Computed values

a learned potential, quasi-harmonic to first order, on a structure that the potential relaxed and DFT didn't predicts that Ni3B (space group Pnma) has a thermal expansion coefficient along the c axis at 300 K from a machine-learned potential of 8.9 ppm/°C. When Al3Ti (I4/mmm) is measured, the linear thermal expansion coefficient is 14 10⁻⁶/K. a learned potential, quasi-harmonic to first order, on a structure that the potential relaxed and DFT didn't gives D022 Al3Ti a thermal expansion coefficient along the c axis at 300 K from a machine-learned potential of 12.6 ppm/°C. a learned potential, quasi-harmonic to first order, on a structure that the potential relaxed and DFT didn't gives AlSiCN (space group P3m1) a thermal expansion coefficient along the c axis at 300 K from a machine-learned potential of 2.6 ppm/°C. Experimentally, SrY2O4 (Pnma) has a linear thermal expansion coefficient of 10.8 10⁻⁶/K (298 to 1273 K). a learned potential, quasi-harmonic to first order, on a structure that the potential relaxed and DFT didn't predicts that SrY2O4 (space group Pnma) has a thermal expansion coefficient along the c axis at 300 K from a machine-learned potential of 5.2 ppm/°C.